WC gives the Cs3AgF4 (100) surface (space group Immm) (8.1 Å film) (remark: doubtful: it includes the strain energy of another functional's geometry) a surface energy γ of 0.27 J/m^2.
DFT-r2SCAN predicts that the ordered CuIn0.5Al0.5SSe (100) surface (space group C2) (8.3 Å film) has a surface energy γ of 0.97 J/m^2.
BEEF-vdW predicts that the ScPd2Cu (100) surface (space group I4/mmm) (8.0 Å film) (remark: doubtful: it includes the strain energy of another functional's geometry) has a surface energy γ of 1.52 J/m^2.
DFT-HSE06 gives the Heusler TiPd2Sn (110) surface (space group Fm-3m) (9.0 Å film) (remark: doubtful: it includes the strain energy of another functional's geometry) a surface energy γ of 1.45 J/m^2.